DFT results

CaAs2O6 (space group P-31m), temperature: 300 / r²SCAN / r2SCAN-BTE phonon thermal conductivity at 300 K, maximised over all directions: 21.77 W/mK / lattice contribution to the thermal conductivity at 300 K (directional average, single isotope per element, r2SCAN + BTE): 17.27 W/mK / four-phonon (4ph) share of scattering among the phonons responsible for heat transport at 300 K from the Peierls–Boltzmann equation in r2SCAN: 3.3 % / phonon mean free path at 50% cumulative lattice thermal conductivity at 300 K (BTE, r2SCAN): 35.0 nm / BTE-calculated LTC along the a axis at 300 K using r2SCAN: 21.77 W/mK / κ_lat,b (300 K, BTE, r2SCAN): 21.77 W/mK
TlBa2NbO6 (space group R-3m), (10-14) surface plane / r²SCAN (remark: perhaps lowered by a distortion) / specific surface energy: 0.79 J/m2
Th3P4 (space group I-43d), carriers: holes / a thermal average over PBEsol's bands (fitted to HSE06's, with spin-orbit coupling) / hole conductivity effective mass (HSE06 bands): 0.562 m₀
BaSr2V2O8 (space group R-3m) / HSE / computed band gap: 5.33 eV
Ag2GeS3 (space group Cmc21) / r²SCAN / E_form: -0.30 eV per atom [experiment: formation enthalpy -198 kJ/mol (298 K, EMF)]
CaIn4Se7 (space group C2) / r²SCAN / net magnetic moment μ: 0.00 μB/atom
Mg3P16Te3 (space group Pmn21) / r2SCAN+rVV10 / computed E_P at the smallest direct gap: 1.33 eV
AgBeAuSiTe4 (space group I-4), temperature: 300 / GGA-PBEsol / phonon thermal conductivity κ_ph in the best heat-conducting direction at 300 K (Boltzmann transport, PBEsol functional): 1.20 W/mK / average lattice thermal conductivity of the isotopically pure crystal at 300 K (BTE, PBEsol): 1.08 W/mK / four-phonon scattering fraction for heat-carrying phonons at 300 K (BTE, PBEsol): 22.8 % / Λ_50 (PBEsol phonon BTE, 300 K): 33.8 nm / a-axis lattice thermal conductivity at 300 K (BTE, PBEsol): 1.20 W/mK / PBEsol phonon thermal conductivity in the b direction at 300 K from Boltzmann transport theory: 1.20 W/mK
Hf3CoIr2Bi3 (space group Imm2), (130) surface plane, treated as non-magnetic / r²SCAN / specific surface energy: 1.66 J/m2
Hf4Be2GeSiTe2 (space group Pmm2) / r2SCAN+rVV10 / G: 46 GPa / E: 113 GPa
PbSn2O6 (space group Pbcn) / r²SCAN / theoretical density: 8.01 g cm⁻³ / energy above the convex hull of competing phases: 16 meV atom⁻¹ / cohesive energy (E_coh): 4.48 eV per atom
perovskite SmScO3 / r²SCAN (remark: 4f moments left out) / net magnetic moment μ: 0.00 μB/atom
Cu3Al (space group Pmmn), spin-orbit: if heavy / r²SCAN / line resistivity at 8 nm linewidth and 300 K (square cross-section, r2SCAN with any spin-orbit coupling correction): 12.7 μΩ cm
MgAl2Ti3O10 (space group Amm2), (010) surface plane / r²SCAN / specific surface energy: 1.14 J/m2
MgCdSi2P4 (space group Pc) / HSEsol (remark: without LO-TO splitting) / highest optical phonon frequency at Γ: 513 1/cm
Zr2N (space group I41/amd), spin-orbit: if heavy / r²SCAN / minimum over directions of the phonon-limited resistivity ρ at 300 K (r2SCAN, with SOC correction if any): 44.62 μΩ cm / maximum-to-minimum directional resistivity ratio from r2SCAN with any spin-orbit coupling correction: 1.05 / Ziman resistivity ρ_e-ph at T = 77 K (r²SCAN plus SOC correction, if any): 5.89 μΩ cm / d ln ρ_e-ph/dT at T = 300 K (r2SCAN, SOC-corrected where applicable): 0.402 % per K / Drude momentum relaxation time of electrons at 300 K in r2SCAN, with any spin-orbit coupling correction included: 10.0 fs / unscreened plasma frequency (r2SCAN, spin-orbit corrected where applicable): 3.26 eV